{"compound": "HeSi₅V₁₀", "space_group": "I422, No. 97", "system": "ISPIN = 1", "method": "DFT (r2SCAN)", "calculated density [g/cc]": 5.30, "atomisation energy per atom [eV per atom]": 4.60, "density of states at the Fermi level [per eV per atom]": 0.885}
{"compound": "ordered ThGe₀.₅Si₁.₅", "space_group": "Imm2, No. 44", "method": "r²SCAN+rVV10", "magnetization M [μB per atom]": 0.0}
{"compound": "Zr2SnH3", "space_group": "P4/nmm", "method": "DFT (r2SCAN)", "calculated band gap [eV]": 0.0}
{"compound": "CaF₄Mg", "space_group": "C2/c, No. 15", "method": "DFT (r2SCAN)", "magnetization M [μB per atom]": 0.0}